Computed values

We ran r²SCAN on L12 TiPd3 [Pm-3m] (-2% biaxial strain in the (001) plane) and found that its density ρ is 10.54 g/cc, its mean nearest-neighbour distance is 2.698 Å, its min. Ti–1NN distance is 2.698 Å, its longest Ti bond length in the first coordination shell is 2.755 Å and its strain perpendicular to the (001) plane is 2.125 %.

When SbGaO2S [P4mm] is calculated with HSE06, the density ρ is 5.506 g/cc, the mean nearest-neighbour distance is 2.095 Å, the cell length a is 3.719 Å, the cell parameter along the c axis is 5.572 Å and the mean bond length between the Sb site and its 4 nearest neighbours is 2.261 Å.

We ran r²SCAN on Cd2Al2O5 [R3m] and found that its density ρ is 5.668 g/cc, its mean nearest-neighbour distance is 1.976 Å, its cell length a is 3.162 Å, its cell parameter along the c axis is 36.41 Å and its average distance from the Al site to its first coordination shell is 1.951 Å.

We ran r²SCAN on SnSi9 [Imm2] and found that its density ρ is 2.892 g/cc, its mean nearest-neighbour distance is 2.372 Å, its cell length a is 3.918 Å, its cell length b is 19.62 Å, its cell parameter along the c axis is 5.551 Å and its mean bond length between the Sn site and its 4 nearest neighbours is 2.555 Å.

We ran r²SCAN on Zr2VC3 [P4/mmm] and found that its density ρ is 6.325 g/cc, its mean nearest-neighbour distance is 2.188 Å, its cell length a is 3.235 Å, its cell parameter along the c axis is 13.52 Å and its mean bond length between the Zr site and its 6 nearest neighbours is 2.291 Å.

When Zr4GaC2S [P-6m2] is calculated with r²SCAN, the density ρ is 6.259 g/cc, the mean nearest-neighbour distance is 2.443 Å, the cell length a is 3.382 Å, the cell parameter along the c axis is 13.14 Å and the mean bond length between the C site and its 6 nearest neighbours is 2.315 Å.

As measured, AlP (F-43m) has a density of 2.424 g/cm³. We ran HSE06 on aluminum monophosphide (AlP) [P4_2/mnm] and found that its density ρ is 2.238 g/cc, its mean nearest-neighbour distance is 2.355 Å, its cell length a is 6.646 Å, its cell parameter along the c axis is 3.894 Å and its mean bond length between the P site and its 4 nearest neighbours is 2.372 Å.

We ran r²SCAN on ZrPtGe [F-43m] (biaxially strained by -3% in the (001) plane) and found that its density ρ is 10.41 g/cc, its mean nearest-neighbour distance is 2.652 Å, its min. Pt–1NN distance is 2.652 Å, its longest Pt bond length in the first coordination shell is 2.652 Å and its strain perpendicular to the (001) plane is 3.577 %.

When SnPbSi2S6 [P312] is calculated with r2SCAN+rVV10, the density ρ is 3.989 g/cc, the mean nearest-neighbour distance is 2.270 Å, the cell length a is 6.399 Å, the cell parameter along the c axis is 6.743 Å and the average distance from the S site to its first coordination shell is 2.137 Å.

When VMoCu2Al2 [P4mm] is calculated with r²SCAN, the density ρ is 6.646 g/cc, the mean nearest-neighbour distance is 2.536 Å, the avg. distance from V to its 14 NNs is 2.802 Å and the avg. distance from Mo to its 14 NNs is 2.806 Å.

We ran r²SCAN on TlScF6 [R-3] and found that its density ρ is 4.928 g/cc, its mean nearest-neighbour distance is 2.037 Å, its min. F–1NN distance is 2.018 Å and its longest F bond length in the first coordination shell is 2.165 Å.

We ran r²SCAN on SnPb5Se6 [P-31m] and found that its density ρ is 7.630 g/cc, its mean nearest-neighbour distance is 3.077 Å, its cell length a is 7.376 Å, its cell parameter along the c axis is 7.522 Å and its mean bond length between the Se site and its 6 nearest neighbours is 3.095 Å.

When Ti2ZnAl [I4/mmm] is calculated with r²SCAN, the density ρ is 5.015 g/cc, the mean nearest-neighbour distance is 2.795 Å, the cell length a is 3.953 Å, the cell parameter along the c axis is 7.972 Å and the mean bond length between the Al site and its 12 nearest neighbours is 2.803 Å.

We ran r²SCAN on Cd5SeTe4 [R3m] and found that its density ρ is 5.636 g/cc, its mean nearest-neighbour distance is 2.782 Å, its cell length a is 4.580 Å, its cell parameter along the c axis is 56.03 Å and its mean bond length between the Cd site and its 4 nearest neighbours is 2.805 Å.

When Ba6ZrSe5O3 [Fmm2] is calculated with r²SCAN, the density ρ is 4.931 g/cc, the mean nearest-neighbour distance is 2.626 Å, the cell length a is 10.58 Å, the cell length b is 12.40 Å, the cell parameter along the c axis is 13.94 Å and the average distance from the O site to its first coordination shell is 2.038 Å.

We ran HSE06 on CsRb3Tl2Ag2Te4 [Pm] and found that its density ρ is 5.287 g/cc, its mean nearest-neighbour distance is 3.194 Å, its cell length a is 5.637 Å, its cell length b is 4.857 Å, its cell parameter along the c axis is 17.48 Å and its conventional unit cell angle β is 91.13 °.

When SrO2 (tetragonal, I4/mmm) is measured, the density is 4.71 g/cm³ (X-ray density). We ran HSE06 on strontium dioxide (SrO2) [Cmcm] and found that its density ρ is 3.814 g/cc, its mean nearest-neighbour distance is 1.819 Å, its cell length a is 5.140 Å, its cell length b is 8.282 Å, its cell parameter along the c axis is 4.893 Å and its minimum nearest-neighbour distance for Sr is 2.510 Å.

When BaSrLu2Se6 [Cm] is calculated with r²SCAN, the density ρ is 5.540 g/cc, the mean nearest-neighbour distance is 2.732 Å, the cell length a is 14.94 Å, the cell length b is 5.539 Å, the cell parameter along the c axis is 7.892 Å and the conventional unit cell angle β is 105.7 °.

Measurements on TiCu (amorphous) find a density of 6.25 g/cm³. We ran r²SCAN on TiCu [Pmma] and found that its density ρ is 6.516 g/cc, its mean nearest-neighbour distance is 2.608 Å, its cell length a is 4.327 Å, its cell length b is 2.840 Å, its cell parameter along the c axis is 4.621 Å and its mean bond length between the Cu site and its 12 nearest neighbours is 2.711 Å.

We ran r²SCAN on NiSn2 [Fm-3m] and found that its density ρ is 8.167 g/cc, its mean nearest-neighbour distance is 2.694 Å, its cell length a is 6.222 Å and its mean bond length between the Sn site and its 4 nearest neighbours is 2.694 Å.

We ran r²SCAN on ScHfS [P4/nmm] and found that its density ρ is 7.171 g/cc, its mean nearest-neighbour distance is 2.568 Å, its cell length a is 3.622 Å, its cell parameter along the c axis is 9.022 Å and its average distance from the Hf site to its first coordination shell is 2.563 Å.

When Hf2Sn2O [P-3m1] is calculated with r²SCAN, the density ρ is 10.05 g/cc, the mean nearest-neighbour distance is 2.605 Å, the cell length a is 3.277 Å, the cell parameter along the c axis is 10.85 Å and the mean bond length between the Sn site and its 12 nearest neighbours is 3.388 Å.

When Hg2Mg4S3Se3 [P3m1] is calculated with HSE06, the density ρ is 4.505 g/cc, the mean nearest-neighbour distance is 2.506 Å, the cell length a is 4.180 Å, the cell parameter along the c axis is 20.26 Å and the mean bond length between the Mg site and its 4 nearest neighbours is 2.532 Å.

When Ni4Ag4Ge [I4/mmm] is calculated with r²SCAN, the density ρ is 9.629 g/cc, the mean nearest-neighbour distance is 2.543 Å, the cell length a is 8.122 Å, the cell parameter along the c axis is 3.863 Å and the mean bond length between the Ni site and its 12 nearest neighbours is 2.673 Å.